DFT-r2SCAN run on CsNa2AsO4 (I-42m) finished: CBM effective mass = 0.43 m₀